Computed values

formula; symmetry; functional; elastic constant C33 [GPa]; elastic constant C44 [GPa]; Poisson's ratio (Hill average); longitudinal speed of sound in a polycrystal [km/s]; transverse speed of sound in a polycrystal [km/s]; elastic Debye temperature [K]
In3TiRh4; P4/mmm; GGA-PBEsol; 221.5; 84.04; 0.344; 5.048; 2.459; 328.2